Task: estimate the r²SCAN result for the (110) face of orthorhombic AgScSrSSe2 (Cmcm) (3.8 Å thick layer).
Answer: E_vac − E_CBM 3.61 eV

Q: What does HSE06 give for the (100) surface of CsAsF4 (C2) (11.4 Å film)?
A: The E_vac − E_CBM is 1.47 eV.

Task: estimate the vdW-DF-cx result for the (0001) surface of hexagonal YH3O3 (P63/m) (5.2 Å film).
Answer: E_vac − E_CBM 1.32 eV

Task: estimate the TASK result for the (11-20) face of trigonal LuLiSTe (P3m1) (6.1 Å thick layer).
Answer: E_vac − E_CBM 2.22 eV

Task: estimate the SOGGA result for the (110) face of tetragonal Al2GeSe (I-42d) (10.1 Å thick layer).
Answer: E_vac − E_CBM 4.45 eV

Q: What does HSE06 give for the (10-11) face of rhombohedral lanthanum lutetium oxide (LaLuO3) (R-3) (9.6 Å thick layer)?
A: The E_vac − E_CBM is 0.96 eV.

Task: estimate the r²SCAN result for the (100) face of tetragonal Zn4CdO5 (I-4) (14.7 Å thick layer).
Answer: E_vac − E_CBM 5.05 eV

Q: What does r²SCAN give for the (100) face of tetragonal strontium trisulfide (SrS3) (P-42_1m) (6.7 Å thick layer)?
A: The E_vac − E_CBM is 3.89 eV.

Q: What does HSEsol give for a two-dimensional structure of germanium phosphide (GeP)?
A: The E_vac − E_CBM is 4.17 eV.

Task: estimate the HSE06 result for a two-dimensional structure of Mo2WSe4Te2 (remark: doubtful).
Answer: E_vac − E_CBM 4.05 eV

Task: estimate the SCAN+rVV10 result for the (101) face of tetragonal K3OBr (P4/mbm) (10.6 Å thick layer).
Answer: E_vac − E_CBM 0.90 eV

Q: What does r²SCAN+D3(BJ) give for a sheet of GaAlSeS (P3m1) (4 layers) (remark: doubtful)?
A: The E_vac − E_CBM is 3.34 eV.